{"compound": "β-Ga2O3", "system": "Mg_Ga-S_O, in its lowest form at each charge", "method": "HSE06", "remark": "not checked against measurements", "Fermi level above EV at which the stable charge state changes between +3 and +1, for a hydrostatic volume change of -1.5% [eV]": 1.680, "Fermi level above EV at which the stable charge state changes between +3 and +1, for a hydrostatic volume change of +1.5% [eV]": 1.770, "(+3/+1) charge transition level above the VBM at -2% biaxial strain in the (001) plane [eV]": 1.744, "(+3/+1) charge transition level above the VBM at +2% biaxial strain in the (001) plane [eV]": 1.609, "Fermi level above EV at which the stable charge state changes between +3 and +1, at -1% strain under uniaxial stress along [100] [eV]": 1.729, "Fermi level above EV at which the stable charge state changes between +3 and +1, at +1% strain under uniaxial stress along [100] [eV]": 1.717}
{"compound": "zinc-blende GaAs", "space_group": "F-43m", "system": "Ir_i defect, in its lowest form at each charge", "method": "HSE06", "remark": "the spin is unsure", "Fermi level above EV at which the stable charge state changes between +1 and 0, for a hydrostatic volume change of -1.5% [eV]": 0.477, "Fermi level above EV at which the stable charge state changes between +1 and 0, for a hydrostatic volume change of +1.5% [eV]": 0.491, "defect level (+1/0) above Ev with -2% biaxial strain in the (001) plane, in the energetically preferred orientation [eV]": 0.418, "defect level (+1/0) above Ev with +2% biaxial strain in the (001) plane, in the energetically preferred orientation [eV]": 0.374, "(+1/0) charge transition level above the VBM at -1% strain under uniaxial stress along [110], most favorable defect orientation [eV]": 0.449, "(+1/0) charge transition level above the VBM at +1% strain under uniaxial stress along [110], most favorable defect orientation [eV]": 0.469}
{"compound": "2H-AlN", "system": "O_N-Sc_Al, in its lowest form at each charge", "method": "HSE06", "remark": "not checked against measurements", "Fermi level above EV at which the stable charge state changes between 0 and -1, for a hydrostatic volume change of -1.5% [eV]": 5.233, "Fermi level above EV at which the stable charge state changes between 0 and -1, for a hydrostatic volume change of +1.5% [eV]": 5.042, "(0/-1) charge transition level above the VBM at -2% biaxial strain in the (001) plane [eV]": 5.370, "(0/-1) charge transition level above the VBM at +2% biaxial strain in the (001) plane [eV]": 4.914, "(0/-1) charge transition level above the VBM at -1% strain under uniaxial stress along [100], most favorable defect orientation [eV]": 5.185, "(0/-1) charge transition level above the VBM at +1% strain under uniaxial stress along [100], most favorable defect orientation [eV]": 5.093}
{"compound": "wurtzite ZnO", "space_group": "P63mc", "system": "S_O-V_Zn, in its lowest form at each charge", "method": "HSE06", "remark": "not checked against measurements", "Fermi level above EV at which the stable charge state changes between 0 and -2, for a hydrostatic volume change of -1.5% [eV]": 1.728, "Fermi level above EV at which the stable charge state changes between 0 and -2, for a hydrostatic volume change of +1.5% [eV]": 1.689, "(0/-2) charge transition level above the VBM at -2% biaxial strain in the (001) plane [eV]": 1.701, "(0/-2) charge transition level above the VBM at +2% biaxial strain in the (001) plane [eV]": 1.716, "(0/-2) charge transition level above the VBM at -1% strain under uniaxial stress along [100], most favorable defect orientation [eV]": 1.692, "(0/-2) charge transition level above the VBM at +1% strain under uniaxial stress along [100], most favorable defect orientation [eV]": 1.699}
{"compound": "alpha-BeO", "system": "B_Be-V_Be, in its lowest form at each charge", "method": "HSE06", "remark": "not checked against measurements", "Fermi level above EV at which the stable charge state changes between 0 and -1, for a hydrostatic volume change of -1.5% [eV]": 1.911, "Fermi level above EV at which the stable charge state changes between 0 and -1, for a hydrostatic volume change of +1.5% [eV]": 1.870, "(0/-1) charge transition level above the VBM at -2% biaxial strain in the (001) plane [eV]": 1.834, "(0/-1) charge transition level above the VBM at +2% biaxial strain in the (001) plane [eV]": 1.827, "(0/-1) charge transition level above the VBM at -1% strain under uniaxial stress along [100], most favorable defect orientation [eV]": 1.885, "(0/-1) charge transition level above the VBM at +1% strain under uniaxial stress along [100], most favorable defect orientation [eV]": 1.876}
{"compound": "α-Al2O3", "space_group": "R-3c", "system": "Y on Al's site next to interstitial H, in its lowest form at each charge", "method": "HSE06", "remark": "not checked against measurements", "Fermi level above EV at which the stable charge state changes between +1 and -1, for a hydrostatic volume change of -1.5% [eV]": 5.287, "Fermi level above EV at which the stable charge state changes between +1 and -1, for a hydrostatic volume change of +1.5% [eV]": 5.233, "(+1/-1) charge transition level above the VBM at -2% biaxial strain in the (001) plane [eV]": 5.306, "(+1/-1) charge transition level above the VBM at +2% biaxial strain in the (001) plane [eV]": 5.008, "(+1/-1) charge transition level above the VBM at -1% strain under uniaxial stress along [100], most favorable defect orientation [eV]": 5.279, "(+1/-1) charge transition level above the VBM at +1% strain under uniaxial stress along [100], most favorable defect orientation [eV]": 5.225}
{"compound": "wurtzite GaN", "space_group": "P63mc", "system": "Sn on Ga's site next to a vacancy of Ga, in its lowest form at each charge", "method": "HSE06", "remark": "not checked against measurements", "Fermi level above EV at which the stable charge state changes between 0 and -1, for a hydrostatic volume change of -1.5% [eV]": 1.561, "Fermi level above EV at which the stable charge state changes between 0 and -1, for a hydrostatic volume change of +1.5% [eV]": 1.567, "(0/-1) charge transition level above the VBM at -2% biaxial strain in the (001) plane [eV]": 1.528, "(0/-1) charge transition level above the VBM at +2% biaxial strain in the (001) plane [eV]": 1.461, "(0/-1) charge transition level above the VBM at -1% strain under uniaxial stress along [100], most favorable defect orientation [eV]": 1.513, "(0/-1) charge transition level above the VBM at +1% strain under uniaxial stress along [100], most favorable defect orientation [eV]": 1.520}
{"compound": "diamond-cubic Ge", "system": "As_Ge-V_Ge, in its lowest form at each charge", "method": "HSE06", "remark": "the spin is unsure", "Fermi level above EV at which the stable charge state changes between -1 and -2, for a hydrostatic volume change of -1.5% [eV]": 0.439, "Fermi level above EV at which the stable charge state changes between -1 and -2, for a hydrostatic volume change of +1.5% [eV]": 0.447, "defect level (-1/-2) above Ev with -2% biaxial strain in the (001) plane, in the energetically preferred orientation [eV]": 0.276, "defect level (-1/-2) above Ev with +2% biaxial strain in the (001) plane, in the energetically preferred orientation [eV]": 0.229, "(-1/-2) charge transition level above the VBM at -1% strain under uniaxial stress along [110], most favorable defect orientation [eV]": 0.332, "(-1/-2) charge transition level above the VBM at +1% strain under uniaxial stress along [110], most favorable defect orientation [eV]": 0.402}
{"compound": "4H-SiC", "space_group": "P63mc", "system": "Mg_Si-S_C, in its lowest form at each charge", "method": "HSE06", "remark": "not checked against measurements", "Fermi level above EV at which the stable charge state changes between +1 and 0, for a hydrostatic volume change of -1.5% [eV]": 0.468, "Fermi level above EV at which the stable charge state changes between +1 and 0, for a hydrostatic volume change of +1.5% [eV]": 0.463, "(+1/0) charge transition level above the VBM at -2% biaxial strain in the (001) plane [eV]": 0.441, "(+1/0) charge transition level above the VBM at +2% biaxial strain in the (001) plane [eV]": 0.341, "(+1/0) charge transition level above the VBM at -1% strain under uniaxial stress along [100], most favorable defect orientation [eV]": 0.433, "(+1/0) charge transition level above the VBM at +1% strain under uniaxial stress along [100], most favorable defect orientation [eV]": 0.456}
{"compound": "monoclinic ZrO2", "system": "Sr_Zr-Ti_Zr, in its lowest form at each charge", "method": "HSE06", "remark": "the pair may not be bound; the supercell may bias an open shell's anisotropy; not checked against measurements", "Fermi level above EV at which the stable charge state changes between -2 and -3, for a hydrostatic volume change of -1.5% [eV]": 4.466, "Fermi level above EV at which the stable charge state changes between -2 and -3, for a hydrostatic volume change of +1.5% [eV]": 4.348, "(-2/-3) charge transition level above the VBM at -2% biaxial strain in the (001) plane [eV]": 4.687, "(-2/-3) charge transition level above the VBM at +2% biaxial strain in the (001) plane [eV]": 4.183, "Fermi level above EV at which the stable charge state changes between -2 and -3, at -1% strain under uniaxial stress along [100] [eV]": 4.460, "Fermi level above EV at which the stable charge state changes between -2 and -3, at +1% strain under uniaxial stress along [100] [eV]": 4.344}